Computed values

Within GGA-PBE, the Mn-Rh-Bi compound Mn₃Rh₄Bi (space group R3̄m) is found to have a self-consistent anisotropy field in PBE of 3.1 T, a self-consistent magnetic hardness κ in PBE of 1.08, a self-consistent bound on the energy product in PBE of 359 kJ/m³ and a magnetisation μ0M in PBE of 1.34 T.